DFT results

Q: What does DFT-r2SCAN give for ZnZr4Hf (P4/mmm) (remark: metallic, and in good metals electrons carry most of the heat)?
A: The Wiedemann–Franz estimate of κe at room temperature is 9.5 W/mK, the Pugh's ratio B/G is 3.17, the longitudinal acoustic velocity is 4.12 km s⁻¹, the shear-wave speed cs is 1.94 km s⁻¹, the average sound velocity is 2.19 km s⁻¹, the Debye temperature (ΘD) is 234 K and the κph,min is 0.57 W/mK.